Formula; Symmetry; Functional; Volume [A^3/atom]
Bi₂SrZn; I4/mmm, no. 139; GGA-PBEsol; 28
AlAu₂BS₄; I4̄, no. 82; r2SCAN+rVV10; 18
Al₅MgO₈; F4̄3m, no. 216; r²SCAN; 10
BaCuF₇In; P2₁/c, no. 14; r2SCAN+U; 14
GeNiO₆Te; P4₂nm, no. 102; r2SCAN+U; 10
A15 IrMo₃; -; r²SCAN; 15
Ge₃Te₄; P1, no. 1; r²SCAN; 29
SbSc₃Te₃; Pm3̄m, no. 221; r²SCAN; 28
O₂PtRb₂; Immm, no. 71; r²SCAN; 18
Bi₅La₄Th; I4/m, no. 87; r2SCAN+rVV10; 36
AsTeY₂; R3̄m, no. 166; r²SCAN; 27
L10 FePd; P4/mmm; r²SCAN; 14